Q: What does LDA give for Co3C (space group No. 62) (-2.4% axial strain in the [100] direction)?
A: The density of states within about 0.4 eV of the Fermi energy is 1.047 states/eV per atom, the DOS spin polarization near E_F is -53.46 % and the largest local spin magnetic moment μ_spin is 1.079 μ_B.

Task: estimate the revTPSS result for NbTa5N6 (space group No. 8).
Answer: density of states within about 0.4 eV of the Fermi energy 0.113 states/eV per atom

Q: What does LDA give for CoNi3Si8 (space group Cmmm) (+1% biaxial strain in the (001) plane)?
A: The density of states within about 0.4 eV of the Fermi energy is 0.208 states/eV per atom.

Q: What does AM05 give for WS2 (space group No. 14) (-1% axial strain in the [001] direction)?
A: The density of states within about 0.4 eV of the Fermi energy is 0.245 states/eV per atom, the E_strained − E_unstrained is 0.842 meV atom⁻¹ and the longitudinal stress in uniaxial tension (+) or compression (−) is -1.938 GPa.

Task: estimate the PW91 result for WSe3 (space group P6/mmm).
Answer: density of states within about 0.4 eV of the Fermi energy 0.741 states/eV per atom

Q: What does PBE give for boron carbide (B13C2) (-0.75% (10-10) biaxial strain)?
A: The density of states within about 0.4 eV of the Fermi energy is 0.204 states/eV per atom, the E_strained − E_unstrained is 1.597 meV atom⁻¹ and the mean biaxial stress (tension positive) is -3.990 GPa.

Task: estimate the PBE result for In2PdNi (space group No. 12).
Answer: density of states within about 0.4 eV of the Fermi energy 0.445 states/eV per atom

Task: estimate the revTPSS result for HfZr2N3 (space group P-3m1) (+2.4% uniaxial strain along [11-20]).
Answer: density of states within about 0.4 eV of the Fermi energy 0.323 states/eV per atom

Task: estimate the r2SCAN result for NiCoRu2Si8 (space group No. 12).
Answer: density of states within about 0.4 eV of the Fermi energy 0.194 states/eV per atom

Q: What does RPBE give for L10 PtMn (+3% (001) biaxial strain, out-of-plane dimension fixed) (remark: doubtful: the run may have ended in a false, metastable or unconverged electronic or spin state)?
A: The density of states within about 0.4 eV of the Fermi energy is 0.485 states/eV per atom and the largest local spin magnetic moment μ_spin is 3.603 μ_B.
As measured, unstrained PtMn (P4/mmm) has an ordered moment of 4.3 μB (for Mn, atomically ordered).

Task: estimate the LDA result for NiFeSSe (space group No. 25).
Answer: density of states within about 0.4 eV of the Fermi energy 0.730 states/eV per atom and largest local spin magnetic moment μ_spin 2.261 μ_B

Task: estimate the rev-vdW-DF2 result for orthorhombic TiNiSi (space group Pnma) (+2% biaxial strain in the (001) plane).
Answer: density of states within about 0.4 eV of the Fermi energy 0.578 states/eV per atom

Q: What does rVV10 give for Re3WS2Se6 (space group No. 156) (remark: doubtful)?
A: The density of states within about 0.4 eV of the Fermi energy is 0.696 states/eV per atom.

Q: What does PBEsol+D3 give for GaIn5Sb6 (space group No. 12) (+1.2% [010]/[001] shear strain) (remark: doubtful)?
A: The density of states within about 0.4 eV of the Fermi energy is 0.544 states/eV per atom.

Q: What does PBE+D3(BJ) give for W3TaS8 (space group No. 25) (at 4 GPa)?
A: The density of states within about 0.4 eV of the Fermi energy is 0.217 states/eV per atom.

Task: estimate the SCAN result for MnNiSb (space group No. 119) (remark: not the ground state).
Answer: density of states within about 0.4 eV of the Fermi energy 0.451 states/eV per atom and largest local spin magnetic moment μ_spin 3.980 μ_B
In the lab, MnNiSb (half-Heusler, F-43m) shows an ordered moment of 3.85 μB (for Mn, spin moment only, XMCD sum rules).

Task: estimate the rVV10 result for Zr3WS2Se6 (space group No. 156) (keeping the WMo3S2Se6 lattice).
Answer: density of states within about 0.4 eV of the Fermi energy 0.545 states/eV per atom

Task: estimate the PBEsol result for stannite-type CoCu2SiS4 (at 2.5 GPa).
Answer: density of states within about 0.4 eV of the Fermi energy 0.412 states/eV per atom and largest local spin magnetic moment μ_spin 1.872 μ_B

Task: estimate the rev-vdW-DF2 result for TaZr2HfSe8 (space group No. 12) (+2.4% [001]/[010] shear strain) (remark: doubtful).
Answer: density of states within about 0.4 eV of the Fermi energy 0.281 states/eV per atom

Task: estimate the LDA result for NbPBr (space group No. 187) (-1.5% (0001) biaxial strain).
Answer: density of states within about 0.4 eV of the Fermi energy 0.651 states/eV per atom

Task: estimate the PBE result for AlTa3C2 (space group No. 194) (+2.4% (10-10) biaxial strain).
Answer: density of states within about 0.4 eV of the Fermi energy 0.221 states/eV per atom, E_strained − E_unstrained 21.07 meV atom⁻¹ and mean biaxial stress (tension positive) 10.27 GPa

Task: estimate the r2SCAN result for Sn2HgAu9 (space group No. 5) (+1% (001) biaxial strain).
Answer: density of states within about 0.4 eV of the Fermi energy 0.277 states/eV per atom and mean biaxial stress (tension positive) 0.697 GPa

Task: estimate the WC result for MgRh4O8 (space group R3m).
Answer: density of states within about 0.4 eV of the Fermi energy 0.603 states/eV per atom

Task: estimate the optB88-vdW result for Co5Pd3Si8 (space group No. 8).
Answer: density of states within about 0.4 eV of the Fermi energy 0.345 states/eV per atom